r2SCAN+rVV10 shifted to the HSE06 gap gives FrTaBr6 (C2/c) a refractive index at long wavelengths of 2.13, an electronic permittivity of 4.53, a refractive index at 589 nm of 2.29, a birefringence at long wavelengths of 0.028, a birefringence at 589 nm of 0.052 and a Abbe number of 7.3. r2SCAN shifted to the HSE06 gap + SOC predicts that Na3YI6 (C2) has a refractive index at long wavelengths of 1.92, an electronic permittivity of 3.68, a refractive index at 589 nm of 1.98, a birefringence at long wavelengths of 0.006, a birefringence at 589 nm of 0.008 and a Abbe number of 20. r2SCAN+U shifted to the HSE06 gap predicts that CaCr2O6 (C2/m) has a refractive index at long wavelengths of 2.07, an electronic permittivity of 4.27, a refractive index at 589 nm of 2.18, a birefringence at long wavelengths of 0.176, a birefringence at 589 nm of 0.217 and a Abbe number of 8.2. r2SCAN shifted to the HSE06 gap gives Ba4TiN4 (P-1) a refractive index at long wavelengths of 2.60, an electronic permittivity of 6.74, a refractive index at 589 nm of 3.02, a birefringence at long wavelengths of 0.146, a birefringence at 589 nm of 0.453 and an onset of direct absorption at 1 per μm of 1.86 eV. r2SCAN shifted to the HSE06 gap predicts that K3NpF8 (I4/mmm) has a refractive index at long wavelengths of 1.50, an electronic permittivity of 2.24, a refractive index at 589 nm of 1.51, a birefringence at long wavelengths of 0.007, a birefringence at 589 nm of 0.008 and a Abbe number of 49. r2SCAN+U shifted to the HSE06 gap predicts that Li2CoGaF8 (Cmmm) has a refractive index at long wavelengths of 1.52, an electronic permittivity of 2.30, a refractive index at 589 nm of 1.54, a birefringence at long wavelengths of 0.125, a birefringence at 589 nm of 0.142 and a Abbe number of 38. r2SCAN+rVV10 shifted to the HSE06 gap gives RbNpSeS (R3m) a refractive index at long wavelengths of 2.41, an electronic permittivity of 5.80, a refractive index at 589 nm of 2.76, a birefringence at long wavelengths of 0.374, a birefringence at 589 nm of 0.785 and an onset of direct absorption at 1 per μm of 1.66 eV. r2SCAN shifted to the HSE06 gap gives Ba2CuF6 (Cmce) a refractive index at long wavelengths of 1.56, an electronic permittivity of 2.43, a refractive index at 589 nm of 1.57, a birefringence at long wavelengths of 0.026, a birefringence at 589 nm of 0.034 and a Abbe number of 53.